Compound & Space group & Functional & Result \\
\hline
Sc2YAlN4 & Cm & PET-OMAD-S+D3(BJ) (machine-learned potential) & shear modulus (Hill average) 134.4 GPa; Young's modulus (Hill average) 327.2 GPa; Poisson's ratio (Hill average) 0.218; longitudinal speed of sound in a polycrystal 8.694 km/s; transverse speed of sound in a polycrystal 5.224 km/s; elastic Debye temperature 772.6 K \\
MgSnBr6 & P312 & PET-MAD-S 1.6 (machine-learned potential) & shear modulus (Hill average) 18.48 GPa; Young's modulus (Hill average) 46.54 GPa; elastic constant C11 55.49 GPa; elastic constant C12 20.72 GPa; elastic constant C13 19.39 GPa; elastic constant C33 60.13 GPa \\
Al3B4N5As2 & Imm2 & PET-OMAD-S (machine-learned potential) & shear modulus (Hill average) 116.1 GPa; Young's modulus (Hill average) 291.4 GPa; Poisson's ratio (Hill average) 0.255; longitudinal speed of sound in a polycrystal 9.222 km/s; transverse speed of sound in a polycrystal 5.287 km/s; elastic Debye temperature 816.4 K \\
Ba4Al6O12Se & I-43m & r²SCAN & shear modulus (Hill average) 40.78 GPa; Young's modulus (Hill average) 106.2 GPa; elastic constant C11 129.1 GPa; elastic constant C12 69.15 GPa; elastic constant C44 50.14 GPa \\